Formula & System & Functional & Remark & Result \\
\hline
the aqueous conversion of [Ti(H3SiO4)(OH)2(H2O)3]⁺ (distorted octahedral, singlet, ligand bound by 1 O, protonated at O ×3) to [Ti(H3SiO4)(OH)2(H2O)2]⁺ (trigonal bipyramidal, singlet, ligand bound by 1 O, protonated at O ×3) & balanced by liquid water; ligand, in any protonation state: silicate & ωB97M-V/SMD//B3LYP-D4 with no outer waters & not checked against measurements & standard ΔG at 25 °C 20.9 kJ mol⁻¹ \\
polar orthorhombic (Pca21) Hf0.5Zr0.5O2 with Ni on 6.25% of the cation sites and compensating vacancies on 3.12% of the O sites & stress-free, one quasi-random Hf15Zr15Ni2O62 cell, single domain, axis 1 the long one and 3 along the polarization as counted from fluorite & HSE06 & not checked against measurements & stiffness matrix element C11 335 GPa; stiffness matrix element C22 384 GPa; stiffness matrix element C33 396 GPa; stiffness matrix element C23 131 GPa; stiffness matrix element C13 102 GPa; stiffness matrix element C12 131 GPa \\